Simulation summary

MgAg2SnSe4 (I-42m) was studied in TPSSh, where its calculated band gap equals 0.88 eV.